First-principles data

Crystal & Case & Theory & Remark & Result \\
\hline
amorphous SiO₂ with 4.1 OH/nm² & reaction O-[C5H10F3Si]* + HfCl4 → O-HfCl3* + [C5H10F3Si]Cl at a full inhibitor layer of (dimethylamino)dimethyl(3,3,3-trifluoropropyl)silane (bound by SiMe2(C2H4CF3)(NMe2) + H* → SiC5H10F3* + C2H7N; 2.1 per nm²), cell footprint 1.45 nm², gas pressure set to 10 Pa & transition-state theory on ωB97M-V//r²SCAN+rVV10 & not checked against measurements; one patch of a glass that a learned potential made; the slab has a lower form; with estimated vibrations & log10 of the net rate per site in s⁻¹ at 150 °C, for this reaction in the absence of competing ones -13.4; log10 of the net rate per site in s⁻¹ at 250 °C, for this reaction in the absence of competing ones -10.9; log10 of the net rate per site in s⁻¹ at 350 °C, for this reaction in the absence of competing ones -9.2 \\
amorphous HfO₂ with 6.7 OH/nm² & reaction Hf(NEtMe)4 → HfC12H32N4(H)* (in which the surface's O-H bond parts, with what it took from the surface in brackets; Hf(NEtMe)4 = tetrakis(ethylmethylamido)hafnium) at a full inhibitor layer of acetylacetone (enol) (bound by Hacac + OH* → C5H7O2* + H2O; 3.3 per nm²), cell footprint 1.19 nm², gas pressure set to 10 Pa & transition-state theory on ωB97M-V//r²SCAN+rVV10 & not checked against measurements; a product has no bond to the surface, and might desorb; crowded by its periodic images; one patch of a glass that a learned potential made; the product can fall back, so it assumes a further step that takes 1 s; with estimated vibrations & log10 of the net rate per site in s⁻¹ at 150 °C, for this reaction in the absence of competing ones -23.3; log10 of the net rate per site in s⁻¹ at 250 °C, for this reaction in the absence of competing ones -22.4; log10 of the net rate per site in s⁻¹ at 350 °C, for this reaction in the absence of competing ones -21.7 \\
clean (110) surface of tungsten & reaction MoF6 → MoF5* + F* at a full inhibitor layer of butanethiol (bound by BuSH → C4H9S* + ½ H2; 6.1 per nm²), less one molecule per cell,, cell footprint 1.48 nm², gas pressure set to 10 Pa & transition-state theory on optB88-vdW//r²SCAN+rVV10 & not checked against measurements; an unconfirmed saddle; the inhibitors move aside, over an unknown barrier; the product can fall back, so it assumes a further step that takes 1 s; the reference layer relaxed to a lower form; with estimated vibrations & log10 of the net rate per site in s⁻¹ at 250 °C, for this reaction in the absence of competing ones 4.2; log10 of the net rate per site in s⁻¹ at 400 °C, for this reaction in the absence of competing ones 3.9; log10 of the net rate per site in s⁻¹ at 550 °C, for this reaction in the absence of competing ones 3.5 \\
clean (111) surface of copper & reaction AlHMe2 → AlHMe* + Me* (AlHMe2 = hydridodimethylaluminium) at a full inhibitor layer of butanethiol (bound by BuSH → C4H9S* + ½ H2; 6.1 per nm²), cell footprint 1.48 nm², gas pressure set to 10 Pa & transition-state theory on optB88-vdW//r²SCAN+rVV10 & not checked against measurements; from a constrained structure, not a true saddle; the inhibitors move aside, over an unknown barrier; the product can fall back, so it assumes a further step that takes 1 s; the top may be a constrained point on the way into the layer; with estimated vibrations & log10 of the net rate per site in s⁻¹ at 150 °C, for this reaction in the absence of competing ones -21.4; log10 of the net rate per site in s⁻¹ at 250 °C, for this reaction in the absence of competing ones -19.6; log10 of the net rate per site in s⁻¹ at 350 °C, for this reaction in the absence of competing ones -18.4 \\
bare TiN(100) & reaction GaCl3 → GaCl2* + Cl* at a full inhibitor layer of butanethiol (bound by BuSH → C4H9S* + ½ H2; 5.6 per nm²), 1.78 nm² cell, gas at 10 Pa & transition-state theory on optB88-vdW//r²SCAN+rVV10 & not checked against measurements; from a constrained structure, not a true saddle; other bonds change too; the inhibitors move aside, over an unknown barrier; the product can fall back, so it assumes a further step that takes 1 s; the reference layer relaxed to a lower form; the top may be a constrained point on the way into the layer; with estimated vibrations & log10 of the net rate per site in s⁻¹ at 150 °C, for this reaction in the absence of competing ones -19.2; log10 of the net rate per site in s⁻¹ at 250 °C, for this reaction in the absence of competing ones -18.0; log10 of the net rate per site in s⁻¹ at 350 °C, for this reaction in the absence of competing ones -17.1 \\
clean (0001) surface of ruthenium & reaction [C6H6N]* + Si(OH)(OtBu)3 → OH* + [C6H6N]Si(OtBu)3* (Si(OH)(OtBu)3 = tris(tert-butoxy)(hydroxy)silane) at a full inhibitor layer of aniline (bound by aniline → C6H6N* + ½ H2; 1.9 per nm²), cell footprint 1.57 nm², gas pressure set to 10 Pa & transition-state theory on rev-vdW-DF2//r²SCAN+rVV10 & not checked against measurements; an unconfirmed saddle; the product can fall back, so it assumes a further step that takes 1 s; with estimated vibrations & log10 of the net rate per site in s⁻¹ at 150 °C, for this reaction in the absence of competing ones -9.6; log10 of the net rate per site in s⁻¹ at 250 °C, for this reaction in the absence of competing ones -10.8; log10 of the net rate per site in s⁻¹ at 350 °C, for this reaction in the absence of competing ones -11.6 \\